{"compound": "LaCoSi (100) surface", "space_group": "#129", "system": "8.1-Å-thick slab", "method": "GGA-PBE", "surface energy σ [J/m2]": 1.12}